Computed values

Within HSE06, a Si vacancy near the interface of SiO2 on the (1-100) face of 4H-SiC (0.2 Å into 4H-SiC from interface 2, site bonded to 3 C + 1 O) (remark: one site in one model; this method missed its lab check) is found to have an isotropic C-13 hyperfine coupling of the atom with the most spin (charge state -2) of 67.2 MHz.